Simulation summary

## Nb2TiVO8 (Cm, monoclinic), uniaxial strain ε = -0.75% along [001]
PBE results
electronic DOS in a window of about ±0.4 eV centered on the Fermi energy: 0.395 states/eV per atom
near-E_F spin polarization: 51.97 %
largest atomic spin magnetic moment: 1.677 μ_B

## Sr4RuIrO8 (C2/m, monoclinic)
r2SCAN results
electronic DOS in a window of about ±0.4 eV centered on the Fermi energy: 0.227 states/eV per atom
near-E_F spin polarization: -48.49 %